Relaxed structures from a DFT study of an O vacancy holding one H in amorphous In-Y oxide (In:Y = 5:1)

They can include metastable forms and reference structures, such as a clean host or a free molecule. Learned potentials proposed many of the starting structures, and made any amorphous part.

A periodic cell (HIn50O89Y10, charge -1), relaxed in r2SCAN:
150
Lattice="12.6513 0 0 0 12.6513 0 0 0 12.6513" pbc="T T T"
In 7.206 10.272 0.014
O 1.242 12.061 0.039
In 11.001 5.786 0.148
O 11.566 10.352 0.087
O 3.079 9.681 0.165
O 9.973 3.861 0.275
O 6.551 8.07 0.252
O 9.001 9.184 0.268
O 8.094 12.099 0.261
In 10.254 12.079 0.315
O 3.606 4.423 0.426
O 6.041 3.09 0.804
O 5.407 10.703 0.907
In 7.055 1.156 0.965
In 2.102 5.884 0.964
In 4.56 8.403 0.954
Y 1.009 9.8 1.011
In 8.31 7.252 1.184
O 11.579 1.004 1.27
O 0.045 5.192 1.272
In 12.107 3.127 1.438
O 7.517 5.316 1.396
O 3.262 0.918 1.47
O 1.198 7.693 1.46
O 10.63 7.182 1.681
In 10.437 9.341 1.77
O 3.959 6.613 1.861
In 1.102 0.386 2.013
Y 5.318 4.685 2.261
O 10.039 11.33 2.252
In 8.746 3.905 2.401
O 8.599 1.676 2.491
O 1.871 11.135 2.534
O 6.106 0.428 2.836
O 0.878 2.492 2.933
O 10.735 3.664 2.898
In 12.537 6.916 2.875
In 5.691 10.948 2.936
O 4.965 8.893 3.022
O 12.137 9.252 2.96
In 10.424 0.614 3.097
O 8.418 8.194 3.067
O 4.047 3.175 3.278
In 4.125 1.054 3.43
O 1.812 5.805 3.401
O 6.919 3.606 3.621
O 12.429 12.594 3.727
In 2.218 3.876 3.848
O 5.603 6.046 4.092
In 6.508 8.029 4.139
O 9.013 5.316 4.206
Y 3.434 7.236 4.249
O 4.266 11.511 4.315
In 11.634 10.667 4.435
Y 7.312 1.635 4.471
O 2.385 0.684 4.644
O 11.562 6.463 4.614
In 2.174 11.079 4.578
In 9.646 7.354 4.746
O 6.808 10.223 4.652
O 10.667 1.789 4.849
O 9.957 11.93 4.817
In 10.348 3.866 4.944
O 2.178 8.921 4.876
Y 0.351 1.731 5.06
In 7.153 5.015 5.252
O 10.235 9.321 5.42
O 5.413 1.423 5.591
O 7.675 7.18 5.59
In 8.55 10.683 5.709
O 2.085 3.188 5.814
O 4.94 8.227 5.84
O 8.441 3.184 5.926
In 4.934 10.272 5.882
O 0.455 10.892 5.96
O 12.101 3.761 6.062
O 7.957 0.172 6.213
O 3.022 6.233 6.272
In 10.082 0.654 6.491
In 3.424 1.551 6.454
Y 11.844 5.945 6.76
In 1.505 9.127 6.914
O 3.073 10.585 6.852
O 12.403 1.118 7.087
O 9.921 7.083 7.092
O 12.607 7.847 7.33
In 6.365 0.722 7.466
In 2.454 4.613 7.515
O 7.093 5.181 7.484
O 8.336 9.569 7.522
O 5.652 11.287 7.543
In 7.789 7.359 7.619
O 10.586 11.576 7.628
O 4.129 3.258 7.709
In 4.18 7.362 7.673
Y 10.751 9.146 7.791
In 0.148 11.923 7.929
In 8.649 3.471 8.032
O 10.516 4.561 8.07
In 11.989 2.909 8.158
O 9.905 1.706 8.325
O 0.663 5.401 8.399
In 3.625 11.748 8.513
O 5.925 8.209 8.614
O 6.888 2.473 8.69
O 2.549 8.257 8.733
O 0.121 9.954 8.654
H 1.838 12.211 8.736
In 5.65 4.272 8.799
O 4.002 5.651 8.924
In 6.926 10.323 8.857
O 1.551 3.062 9.048
O 4.966 0.68 9.143
O 7.664 12.318 9.308
In 3.37 2.085 9.42
In 9.818 12.362 9.46
O 8.293 7.203 9.628
Y 0.53 7.277 9.628
In 10.004 5.86 9.705
O 10.99 7.815 9.699
O 12.352 12.367 10.023
O 8.852 4.132 10.148
O 10.157 10.323 10.057
O 11.841 2.686 10.239
O 3.896 10.846 10.367
In 6.587 1.112 10.481
O 4.573 3.325 10.635
In 0.694 4.149 10.737
In 6.337 7.565 10.675
In 2.979 9.028 10.726
O 7.281 9.539 10.718
In 12.223 10.381 10.691
O 6.141 5.466 10.759
O 11.804 5.607 10.883
In 9.371 8.581 10.916
In 3.951 5.403 11.1
O 2.781 1.146 11.21
In 9.972 2.609 11.182
O 0.931 8.889 11.232
O 10.202 0.572 11.291
O 1.882 5.825 11.298
In 0.627 0.992 11.371
O 4.311 7.552 11.411
O 7.887 2.161 11.736
Y 7.53 4.35 12.011
O 9.181 6.532 11.958
O 5.425 0.663 12.195
O 0.739 2.806 12.423
Y 3.607 11.895 12.429
In 4.071 2.393 12.646

A periodic cell (HIn50O89Y10, charge -1), relaxed in HSE06:
150
Lattice="12.6513 0 0 0 12.6513 0 0 0 12.6513" pbc="T T T"
In 7.224 10.274 0.009
In 11.014 5.781 0.146
O 11.597 10.382 0.071
O 1.284 12.074 0.091
O 6.561 8.073 0.243
O 3.101 9.681 0.171
O 10.013 3.853 0.259
O 9.013 9.179 0.251
O 8.107 12.099 0.268
In 10.267 12.105 0.305
O 3.606 4.413 0.42
O 6.048 3.083 0.821
O 5.442 10.71 0.919
In 7.057 1.145 0.973
In 2.104 5.882 0.965
In 4.575 8.392 0.952
Y 1.04 9.807 1.017
In 8.321 7.253 1.172
O 11.548 1.004 1.287
O 0.047 5.177 1.275
In 12.081 3.117 1.446
O 7.544 5.305 1.385
O 1.19 7.689 1.45
O 3.279 0.921 1.475
O 10.651 7.204 1.652
In 10.489 9.358 1.705
O 3.961 6.607 1.841
In 1.12 0.377 2.051
O 10.047 11.324 2.227
Y 5.315 4.681 2.267
In 8.726 3.904 2.423
O 8.58 1.673 2.513
O 1.865 11.121 2.561
O 6.087 0.424 2.85
O 0.866 2.489 2.935
O 10.706 3.658 2.901
In 12.537 6.924 2.864
O 12.138 9.273 2.946
O 4.97 8.883 3.013
In 5.669 10.94 2.95
In 10.41 0.596 3.1
O 8.385 8.131 3.07
O 4.035 3.184 3.276
In 4.12 1.068 3.426
O 1.823 5.797 3.405
O 6.915 3.62 3.636
O 12.42 12.594 3.724
In 2.207 3.867 3.848
O 5.6 6.042 4.093
In 6.498 8.018 4.139
O 9.022 5.305 4.246
Y 3.432 7.225 4.279
O 4.263 11.487 4.341
In 11.632 10.666 4.431
Y 7.284 1.643 4.481
O 2.388 0.682 4.619
O 11.565 6.513 4.603
In 2.182 11.06 4.593
In 9.635 7.358 4.745
O 6.8 10.212 4.652
O 9.949 11.92 4.816
O 10.676 1.765 4.852
O 2.183 8.909 4.91
In 10.326 3.827 4.95
Y 0.348 1.714 5.061
In 7.154 5.025 5.257
O 10.225 9.331 5.409
O 5.406 1.432 5.605
O 7.661 7.18 5.598
In 8.54 10.675 5.691
O 2.072 3.181 5.807
O 4.93 8.229 5.849
O 8.434 3.164 5.926
In 4.93 10.263 5.904
O 0.457 10.902 5.948
O 12.066 3.769 6.063
O 7.939 0.166 6.208
O 3.051 6.213 6.284
In 10.054 0.649 6.484
In 3.408 1.542 6.465
Y 11.826 5.962 6.742
In 1.491 9.143 6.931
O 3.074 10.576 6.877
O 12.415 1.139 7.094
O 9.92 7.113 7.062
O 12.604 7.85 7.34
In 6.347 0.722 7.463
In 2.453 4.608 7.518
O 7.09 5.169 7.477
O 8.338 9.582 7.516
In 7.801 7.359 7.618
O 5.655 11.28 7.554
O 10.589 11.605 7.644
O 4.121 3.267 7.714
In 4.177 7.36 7.681
Y 10.752 9.146 7.78
In 0.139 11.95 7.938
In 8.64 3.473 8.028
In 11.956 2.93 8.134
O 10.482 4.594 8.059
O 9.89 1.712 8.296
O 0.656 5.403 8.355
In 3.611 11.775 8.506
O 5.937 8.194 8.608
O 0.101 9.981 8.625
O 6.886 2.474 8.681
O 2.547 8.248 8.735
H 1.822 12.225 8.744
In 5.645 4.271 8.79
O 4.021 5.655 8.931
In 6.937 10.322 8.852
O 1.581 3.09 9.082
O 4.975 0.687 9.152
O 7.66 12.313 9.323
In 3.384 2.101 9.43
In 9.795 12.357 9.456
O 8.301 7.199 9.623
Y 0.529 7.253 9.615
In 10.009 5.851 9.726
O 10.989 7.809 9.688
O 10.158 10.32 10.058
O 12.4 12.357 10.066
O 11.81 2.735 10.188
O 8.853 4.129 10.152
O 3.847 10.867 10.364
In 6.593 1.122 10.477
O 4.595 3.331 10.635
In 0.682 4.13 10.745
In 6.335 7.562 10.667
In 2.98 9.036 10.722
O 7.274 9.539 10.713
In 12.221 10.366 10.669
O 6.146 5.473 10.776
O 11.817 5.619 10.883
In 9.37 8.575 10.898
In 3.957 5.401 11.099
O 2.809 1.163 11.228
In 9.982 2.613 11.176
O 0.938 8.891 11.199
O 10.192 0.576 11.267
O 1.89 5.791 11.302
In 0.681 0.96 11.399
O 4.313 7.559 11.395
O 7.886 2.163 11.735
Y 7.532 4.34 12.008
O 9.203 6.536 11.955
O 5.443 0.668 12.194
O 0.671 2.777 12.404
Y 3.633 11.9 12.432
In 4.098 2.395 12.65

A periodic cell (HIn50O89Y10, charge +1), relaxed in r2SCAN:
150
Lattice="12.6513 0 0 0 12.6513 0 0 0 12.6513" pbc="T T T"
O 11.612 10.344 0.058
O 1.239 12.074 0.095
O 8.166 12.113 0.147
In 11.01 5.789 0.151
O 6.573 8.054 0.247
O 3.124 9.674 0.178
O 10.053 3.805 0.259
O 9.015 9.174 0.254
In 10.299 12.073 0.27
O 3.625 4.373 0.493
O 6.067 3.047 0.8
In 7.089 1.122 0.95
In 2.117 5.898 0.946
O 5.458 10.715 0.903
In 4.586 8.364 0.955
Y 1.059 9.812 1.032
O 11.617 1.014 1.212
In 8.314 7.234 1.2
O 0.042 5.229 1.316
O 3.241 0.948 1.442
In 12.064 3.168 1.433
O 7.518 5.28 1.422
O 1.23 7.707 1.451
O 10.627 7.191 1.684
In 10.48 9.341 1.715
O 3.999 6.566 1.865
In 1.08 0.378 2.032
O 10.095 11.338 2.218
Y 5.348 4.618 2.297
In 8.746 3.883 2.43
O 8.63 1.645 2.473
O 1.931 11.177 2.575
O 6.145 0.385 2.829
O 0.858 2.463 2.918
O 10.725 3.621 2.928
In 12.552 6.947 2.87
O 12.164 9.265 2.929
In 5.762 10.879 2.933
O 4.996 8.853 3.02
In 10.461 0.619 3.084
O 8.395 8.164 3.082
In 4.105 0.856 3.318
O 1.827 5.838 3.374
O 4.06 3.057 3.634
O 6.929 3.541 3.656
In 2.145 3.898 3.69
O 12.459 12.611 3.747
O 5.614 5.983 4.119
O 9.023 5.286 4.223
Y 3.456 7.215 4.244
In 6.513 7.98 4.169
O 4.288 11.486 4.263
In 11.613 10.655 4.395
Y 7.395 1.564 4.47
O 11.575 6.488 4.615
In 2.199 11.044 4.616
In 9.649 7.342 4.718
O 6.817 10.196 4.679
O 2.499 0.764 4.806
O 2.166 8.87 4.831
O 9.955 11.923 4.803
O 10.694 1.765 4.861
In 10.348 3.837 4.975
Y 0.39 1.749 5.093
In 7.178 4.978 5.278
O 10.238 9.302 5.427
O 7.702 7.144 5.613
O 5.566 1.345 5.686
O 2.005 3.385 5.738
In 8.565 10.658 5.72
In 3.753 2.255 5.84
O 4.955 8.215 5.845
In 4.945 10.265 5.876
O 0.439 10.822 5.908
O 8.467 3.139 5.952
O 12.095 3.747 6.085
O 7.998 0.112 6.263
O 3.004 6.263 6.305
In 10.099 0.65 6.502
Y 11.841 5.949 6.757
O 3.035 10.583 6.761
In 1.547 9.034 6.868
O 12.42 1.123 7.115
O 9.94 7.073 7.15
O 12.61 7.848 7.37
In 6.413 0.649 7.526
O 7.078 5.138 7.497
In 2.414 4.67 7.563
In 7.81 7.334 7.637
O 8.337 9.572 7.555
O 5.568 11.263 7.573
O 4.067 3.192 7.658
In 4.212 7.341 7.685
O 10.635 11.593 7.66
Y 10.76 9.141 7.784
In 0.191 11.885 7.767
In 8.656 3.46 8.057
O 10.53 4.54 8.08
In 12.017 2.924 8.174
O 9.883 1.667 8.377
O 0.619 5.411 8.439
In 3.481 11.794 8.479
O 5.942 8.162 8.638
O 0.154 10.01 8.647
O 6.896 2.466 8.712
O 2.571 8.238 8.726
In 5.63 4.209 8.802
In 6.84 10.257 8.849
O 4.013 5.598 8.913
O 1.561 3.11 8.991
O 4.939 0.7 9.084
O 7.575 12.288 9.329
In 3.273 1.985 9.385
In 9.671 12.331 9.425
O 8.312 7.167 9.646
Y 0.544 7.282 9.645
In 10.035 5.857 9.704
O 11.01 7.865 9.742
H 1.366 12.072 9.984
O 0.413 12.285 10.032
O 10.17 10.366 10.076
O 8.915 4.103 10.165
O 11.925 2.638 10.262
O 3.782 10.881 10.346
In 6.53 1.151 10.474
O 4.518 3.282 10.568
In 0.716 4.177 10.72
In 6.369 7.51 10.709
In 3.01 9.006 10.728
O 7.293 9.515 10.706
In 12.214 10.308 10.676
O 6.155 5.402 10.786
O 11.823 5.626 10.888
In 9.363 8.583 10.906
In 10.024 2.533 11.148
In 3.983 5.366 11.116
O 10.597 0.467 11.158
O 0.967 8.88 11.234
O 2.739 1.175 11.267
O 1.926 5.816 11.312
O 4.332 7.519 11.411
In 0.559 1.09 11.586
O 7.967 2.093 11.707
Y 7.609 4.33 12.018
O 9.162 6.479 11.983
O 5.432 0.651 12.186
Y 3.615 11.887 12.424
O 0.765 2.938 12.476
In 4.074 2.383 12.592
In 7.235 10.277 12.64

A periodic cell (HIn50O89Y10, charge +1), relaxed in HSE06:
150
Lattice="12.6513 0 0 0 12.6513 0 0 0 12.6513" pbc="T T T"
O 11.638 10.37 0.034
O 1.264 12.088 0.128
O 10.095 3.799 0.242
In 11.023 5.78 0.152
O 6.584 8.055 0.236
O 9.03 9.166 0.232
O 3.137 9.672 0.187
O 8.173 12.106 0.183
In 10.307 12.092 0.268
O 3.627 4.366 0.491
O 6.069 3.039 0.825
O 5.489 10.717 0.91
In 7.089 1.116 0.96
In 2.121 5.9 0.953
In 4.601 8.357 0.953
Y 1.082 9.815 1.039
O 11.591 1.011 1.238
In 8.326 7.233 1.186
O 0.044 5.216 1.319
O 3.251 0.941 1.445
In 12.04 3.159 1.446
O 7.543 5.268 1.416
O 1.216 7.704 1.441
O 10.644 7.21 1.652
In 10.527 9.351 1.656
O 4.002 6.566 1.845
In 1.074 0.371 2.055
O 10.115 11.326 2.201
Y 5.344 4.619 2.303
O 8.609 1.647 2.503
In 8.72 3.887 2.467
O 1.912 11.168 2.597
O 6.123 0.384 2.843
O 0.85 2.464 2.921
O 10.694 3.627 2.931
In 12.548 6.95 2.859
O 12.166 9.282 2.914
In 5.742 10.875 2.941
O 5.001 8.848 3.012
In 10.444 0.603 3.09
O 8.368 8.101 3.084
In 4.091 0.858 3.319
O 1.844 5.829 3.368
O 4.047 3.058 3.637
O 6.918 3.56 3.677
In 2.137 3.891 3.696
O 12.449 12.614 3.747
O 5.611 5.985 4.118
In 6.503 7.975 4.167
O 9.028 5.276 4.271
Y 3.456 7.203 4.273
O 4.279 11.475 4.274
In 11.607 10.657 4.383
Y 7.354 1.576 4.481
O 11.576 6.528 4.605
In 2.203 11.012 4.623
In 9.638 7.345 4.729
O 6.809 10.194 4.675
O 2.505 0.775 4.799
O 9.946 11.918 4.796
O 10.711 1.747 4.862
O 2.17 8.852 4.867
In 10.331 3.804 4.982
Y 0.385 1.741 5.093
In 7.174 4.992 5.286
O 10.229 9.317 5.412
O 7.682 7.149 5.621
O 5.551 1.36 5.714
O 1.994 3.385 5.736
In 8.556 10.656 5.702
In 3.735 2.256 5.843
O 4.945 8.225 5.849
In 4.941 10.266 5.889
O 0.438 10.833 5.892
O 8.469 3.112 5.954
O 12.063 3.758 6.095
O 7.979 0.107 6.25
O 3.049 6.234 6.312
In 10.07 0.652 6.488
Y 11.825 5.965 6.744
O 3.037 10.585 6.772
In 1.538 9.054 6.891
O 12.443 1.149 7.12
O 9.939 7.106 7.103
O 12.608 7.855 7.378
In 6.407 0.643 7.53
O 7.078 5.121 7.49
O 8.342 9.581 7.545
In 2.418 4.67 7.57
In 7.825 7.336 7.635
O 5.573 11.253 7.585
O 4.056 3.19 7.657
In 4.216 7.339 7.689
O 10.636 11.619 7.654
In 0.186 11.91 7.746
Y 10.764 9.144 7.766
In 8.654 3.459 8.055
O 10.506 4.571 8.085
In 11.997 2.943 8.164
O 9.879 1.673 8.344
O 0.618 5.416 8.396
In 3.463 11.805 8.492
O 5.959 8.15 8.631
O 0.15 10.045 8.616
O 6.896 2.466 8.711
O 2.575 8.231 8.723
In 5.627 4.201 8.795
In 6.859 10.256 8.841
O 4.033 5.597 8.916
O 1.585 3.138 9.031
O 4.946 0.704 9.09
O 7.586 12.29 9.329
In 3.286 1.996 9.396
In 9.677 12.333 9.413
O 8.323 7.164 9.64
Y 0.541 7.256 9.631
In 10.034 5.843 9.738
O 11.009 7.856 9.727
H 1.342 12.073 9.96
O 10.18 10.361 10.059
O 0.397 12.281 10.062
O 11.909 2.656 10.231
O 8.916 4.092 10.171
O 3.753 10.883 10.357
In 6.54 1.154 10.472
O 4.535 3.287 10.57
In 0.708 4.161 10.738
In 6.369 7.508 10.701
In 3.01 9.006 10.728
O 7.293 9.516 10.699
In 12.218 10.294 10.65
O 6.161 5.409 10.805
O 11.837 5.63 10.889
In 9.365 8.584 10.883
In 3.99 5.363 11.115
O 10.543 0.476 11.15
In 10.032 2.538 11.154
O 0.971 8.873 11.196
O 2.768 1.189 11.281
O 1.936 5.784 11.321
O 4.336 7.525 11.395
In 0.622 1.076 11.595
O 7.96 2.099 11.714
Y 7.611 4.322 12.018
O 9.182 6.471 11.979
O 5.446 0.656 12.183
Y 3.634 11.89 12.423
O 0.714 2.914 12.471
In 4.101 2.385 12.603
In 7.252 10.275 12.635

A periodic cell (HIn50O89Y10, charge +1), relaxed in r2SCAN:
150
Lattice="12.6513 0 0 0 12.6513 0 0 0 12.6513" pbc="T T T"
In 7.213 10.274 0.013
O 11.577 10.339 0.017
O 1.217 12.089 0.034
In 10.999 5.769 0.127
O 10.059 3.805 0.23
O 9.011 9.167 0.24
O 3.083 9.646 0.214
O 8.149 12.094 0.25
O 6.556 8.081 0.283
In 10.291 12.072 0.276
O 3.624 4.419 0.436
O 6.073 3.074 0.785
In 2.119 5.901 0.941
In 7.072 1.136 0.977
In 4.577 8.398 1.01
Y 0.993 9.781 0.964
O 5.432 10.688 0.967
O 11.543 1.02 1.242
In 8.321 7.237 1.174
O 0.061 5.197 1.272
In 12.076 3.144 1.399
O 7.532 5.296 1.394
O 1.195 7.689 1.447
O 3.253 0.95 1.495
O 10.625 7.166 1.66
In 10.483 9.314 1.697
In 1.056 0.428 1.948
O 3.966 6.601 1.895
Y 5.324 4.672 2.247
O 10.15 11.303 2.244
In 8.729 3.903 2.429
O 1.931 11.165 2.421
O 8.577 1.678 2.506
In 12.524 6.869 2.842
O 6.081 0.443 2.854
O 0.866 2.514 2.91
O 10.725 3.663 2.889
O 12.174 9.241 2.931
In 5.663 10.976 2.986
In 10.411 0.638 3.067
O 8.411 8.179 3.055
O 4.914 8.896 3.11
O 4.031 3.195 3.304
In 4.102 1.084 3.451
O 1.823 5.88 3.467
O 6.889 3.605 3.647
O 12.466 12.593 3.7
In 2.19 3.92 3.809
O 5.568 6.053 4.101
In 6.547 8.039 4.138
O 8.996 5.294 4.207
Y 3.549 7.193 4.294
In 11.505 10.677 4.331
O 4.201 11.571 4.349
In 2.033 11.199 4.439
Y 7.285 1.63 4.48
O 11.553 6.462 4.6
O 2.362 0.714 4.732
In 9.643 7.344 4.727
O 6.745 10.225 4.679
O 10.678 1.789 4.825
O 9.867 11.974 4.774
In 10.342 3.866 4.942
Y 0.326 1.784 5.033
In 7.14 5.009 5.262
O 2.723 9.334 5.345
O 10.169 9.333 5.389
O 5.377 1.43 5.635
O 7.689 7.144 5.579
In 8.503 10.688 5.71
O 2.07 3.254 5.798
In 4.776 10.161 5.789
O 0.374 10.804 5.817
O 8.457 3.13 5.933
O 5.085 8.147 5.928
O 12.094 3.764 6.057
O 7.892 0.137 6.231
O 3.002 6.295 6.289
In 3.418 1.692 6.449
In 10.017 0.694 6.459
Y 11.832 5.946 6.752
H 2.456 12.054 6.889
In 1.424 9.216 7.017
O 12.393 1.128 7.059
O 9.909 7.077 7.08
O 12.597 7.847 7.307
In 6.336 0.702 7.475
In 2.434 4.667 7.521
O 7.086 5.165 7.477
O 8.266 9.571 7.52
O 5.354 11.167 7.549
O 2.25 11.339 7.528
In 7.767 7.342 7.609
O 10.502 11.588 7.577
O 4.112 3.293 7.714
In 4.181 7.367 7.711
Y 10.69 9.123 7.763
In 0.026 11.908 7.818
In 8.646 3.459 8.036
In 12 2.913 8.149
O 10.517 4.545 8.067
O 9.852 1.658 8.344
O 0.655 5.443 8.4
O 0.021 9.962 8.591
O 6.882 2.471 8.696
O 5.913 8.18 8.679
O 2.604 8.423 8.707
In 5.658 4.281 8.815
In 6.785 10.232 8.826
O 3.991 5.657 8.941
In 3.752 11.786 8.88
O 1.548 3.119 9.033
O 4.979 0.761 9.143
O 7.503 12.266 9.261
In 3.333 2.136 9.433
In 9.622 12.306 9.391
O 8.297 7.199 9.617
Y 0.487 7.292 9.639
In 9.991 5.846 9.707
O 10.97 7.81 9.683
O 0.293 12.306 9.879
O 10.185 10.349 10.015
O 8.883 4.087 10.147
O 11.887 2.662 10.222
In 6.576 1.152 10.502
O 4.585 3.321 10.633
In 12.264 10.472 10.642
O 4.03 10.772 10.568
In 0.696 4.175 10.74
In 6.373 7.542 10.727
O 7.296 9.545 10.713
O 6.169 5.44 10.769
In 2.999 8.975 10.795
O 11.816 5.631 10.867
In 9.378 8.607 10.883
O 10.431 0.453 11.147
In 10.019 2.523 11.141
In 3.973 5.392 11.119
O 2.853 1.111 11.213
O 0.94 8.931 11.191
In 0.682 1.028 11.342
O 1.899 5.846 11.302
O 4.336 7.519 11.452
O 7.966 2.096 11.734
O 9.161 6.485 11.947
Y 7.591 4.326 12.005
O 5.45 0.638 12.217
O 0.772 2.82 12.417
In 4.094 2.386 12.647
Y 3.608 11.881 12.582

A periodic cell (HIn50O89Y10, charge +1), relaxed in HSE06:
150
Lattice="12.6513 0 0 0 12.6513 0 0 0 12.6513" pbc="T T T"
In 4.125 2.39 0.003
In 7.232 10.269 0.005
O 10.184 3.769 0.138
In 11.009 5.753 0.095
O 1.245 12.099 0.063
O 9.024 9.15 0.207
O 3.089 9.64 0.198
O 6.562 8.071 0.278
O 8.149 12.093 0.273
In 10.297 12.102 0.281
O 3.625 4.413 0.428
O 6.086 3.071 0.836
In 2.121 5.907 0.942
In 7.08 1.139 0.996
In 4.581 8.394 0.991
Y 1.02 9.805 0.97
O 5.455 10.686 0.958
In 8.334 7.229 1.155
O 11.506 1.012 1.296
O 0.064 5.184 1.253
In 12.006 3.137 1.424
O 7.563 5.272 1.426
O 1.193 7.697 1.422
O 3.251 0.964 1.487
O 10.649 7.192 1.592
In 10.539 9.333 1.619
O 3.962 6.6 1.861
In 1.054 0.435 1.957
Y 5.287 4.671 2.248
O 10.142 11.288 2.226
O 1.96 11.168 2.418
O 8.541 1.684 2.571
In 8.637 3.908 2.567
In 12.516 6.895 2.8
O 6.038 0.448 2.866
O 0.829 2.526 2.936
O 10.64 3.71 2.892
O 12.179 9.282 2.9
In 5.615 10.982 2.978
In 10.395 0.609 3.091
O 8.373 8.084 3.058
O 4.888 8.897 3.085
O 3.988 3.219 3.297
In 4.069 1.111 3.434
O 1.819 5.888 3.47
O 12.502 12.555 3.688
O 6.843 3.617 3.776
In 2.147 3.928 3.839
O 5.539 6.087 4.075
In 6.519 8.07 4.116
Y 3.529 7.21 4.303
In 11.485 10.686 4.331
O 8.98 5.229 4.405
In 2.011 11.2 4.43
O 4.185 11.558 4.358
Y 7.228 1.589 4.521
O 11.535 6.573 4.547
O 6.731 10.227 4.648
O 2.387 0.714 4.727
In 9.602 7.349 4.733
O 10.803 1.724 4.823
O 9.831 11.995 4.775
In 10.347 3.76 4.973
Y 0.361 1.739 5.061
In 7.042 5.102 5.278
O 2.692 9.353 5.37
O 10.145 9.353 5.374
O 7.638 7.194 5.588
O 5.368 1.425 5.692
In 8.483 10.689 5.696
O 2.1 3.246 5.82
In 4.759 10.176 5.791
O 0.359 10.837 5.806
O 5.05 8.172 5.911
O 8.63 2.8 5.989
O 12.137 3.826 5.978
O 7.819 0.058 6.245
O 3.053 6.284 6.286
In 9.9 0.781 6.466
In 3.414 1.671 6.492
Y 11.81 5.992 6.66
H 2.412 12.034 6.891
O 9.904 7.117 7.044
In 1.39 9.265 7.036
O 12.486 1.256 7.143
O 12.61 7.84 7.34
O 7.121 5.109 7.429
In 6.332 0.705 7.514
In 2.497 4.677 7.518
O 8.27 9.581 7.52
In 7.793 7.358 7.608
O 5.328 11.13 7.573
O 2.207 11.356 7.557
O 10.495 11.657 7.55
O 4.147 3.302 7.724
In 4.182 7.391 7.706
Y 10.687 9.148 7.746
In 12.632 11.997 7.833
In 8.678 3.406 8.043
O 10.511 4.55 8.002
In 12.225 3.131 8.117
O 0.61 5.361 8.264
O 9.74 1.581 8.428
O 12.623 10.026 8.532
O 6.884 2.477 8.712
O 5.939 8.16 8.661
O 2.595 8.41 8.691
In 5.687 4.28 8.821
In 6.789 10.224 8.82
O 4.04 5.675 8.936
In 3.74 11.82 8.858
O 1.654 3.223 9.137
O 5.007 0.751 9.183
O 7.487 12.235 9.298
In 3.383 2.151 9.45
In 9.606 12.289 9.387
Y 0.484 7.217 9.605
O 8.312 7.172 9.605
In 10.018 5.826 9.665
O 10.973 7.79 9.668
O 0.288 12.277 9.91
O 10.175 10.322 9.983
O 11.927 2.69 10.142
O 8.911 4.093 10.127
In 6.609 1.151 10.522
In 12.252 10.431 10.603
O 3.929 10.805 10.553
O 4.618 3.333 10.65
In 6.371 7.527 10.717
O 7.282 9.524 10.708
O 6.199 5.434 10.788
O 11.846 5.622 10.835
In 2.982 8.975 10.778
In 0.704 4.126 10.865
In 9.37 8.585 10.852
O 10.417 0.442 11.144
In 10.062 2.508 11.052
In 3.99 5.387 11.114
O 0.925 8.889 11.117
O 2.872 1.135 11.225
In 0.723 0.99 11.341
O 1.915 5.809 11.303
O 4.336 7.524 11.418
O 7.986 2.113 11.738
Y 7.656 4.328 12.013
O 9.151 6.441 11.954
O 5.467 0.653 12.231
O 0.709 2.74 12.456
O 11.605 10.373 12.642
Y 3.617 11.89 12.573
